Calculated properties

MoN [Pnma], vacancy-mediated hafnium diffusion, substituting for Mo, with an Mo vacancy partner, cell setting b < c < a
functional: r²SCAN
remark: not checked against measurements; the perfect host can distort, which makes this less sure; a structure wasn't relaxed in its final electronic state; activation energies built on it missed their lab check
migration barrier (along [010]): 3.13 eV
upper bound on the migration barrier (within the (100) plane): 3.18 eV
upper bound on the migration barrier (in all three dimensions): 3.37 eV
top of the highest hop in which the guest moves (above the lowest guest-vacancy pair): 3.08 eV

HfO2 [Pca21], C on O's site next to Y on Hf's site, charge 0, spin 1/2, on the O site with 4 Hf at a mean 2.18 Å, about C1 symmetry, nucleus: Hf with 7 O at 1.99 to 2.26 Å, 4.54 Å from the atom with the most spin
functional: DD-PBE0 on HSE06 geometries
remark: the electron may be partly the host's own; the isotropic part lacks core polarization
isotropic ¹⁷⁷Hf hyperfine coupling a: 10.2 MHz
axial ¹⁷⁷Hf hyperfine coupling b (A∥ = a + 2b): 0.90 MHz